First-principles data

We ran detailed balance with unit sticking on rev-vdW-DF2 on CH3CHNCH3 adsorbed on Al-terminated NiAl(100) (remark: this method missed its lab check on binding energies) and found that its log10 k_des (s⁻¹) at 200 °C is -7.3, its log10 k_des (s⁻¹) at 300 °C is -2.9 and its log10 k_des (s⁻¹) at 400 °C is 0.2.
We ran detailed balance with unit sticking on RPBE//rev-vdW-DF2 on AlCpCl2 adsorbed on Al-terminated Ni2Al3(10-11) (remark: the same calculation in rev-vdW-DF2 missed its lab check on binding energies) and found that its log10 k_des (s⁻¹) at 200 °C is 1.8, its log10 k_des (s⁻¹) at 300 °C is 4.3 and its log10 k_des (s⁻¹) at 400 °C is 6.1.
When HCN/Pt(111) is calculated with detailed balance with unit sticking on rev-vdW-DF2 (remark: this method missed its lab check on binding energies), the log10 k_des (s⁻¹) at 200 °C is 5.1, the log10 k_des (s⁻¹) at 300 °C is 7.1 and the log10 k_des (s⁻¹) at 400 °C is 8.4.